Calculated properties

Task: estimate the PBEsol on rescaled r2SCAN geometries result for the substitutional Ti-Cl pair (both on Mo sites) in Mo (No. 229) (108-site supercell) (remark: the same calculation in r2SCAN missed its lab check on indium's pairs in Cu and Ag).
Answer: maximum binding energy among the configurations examined (attraction positive) 0.166 eV

Q: What does PBEsol on rescaled r2SCAN geometries give for the Ti-Cl complex (substitutional Ti and off-center substitutional Cl on two Ru sites) in Ru (No. 194) (96-site supercell, 3.71 Å apart, on lattice sites 4.27 Å apart, sharing 3 host neighbours, Cl beside 3 Ru) (remark: the same calculation in r2SCAN missed its lab check on indium's pairs in Cu and Ag; may include binding to the vacancy beside Cl)?
A: The E_bind (> 0 attractive, < 0 repulsive) is -0.026 eV.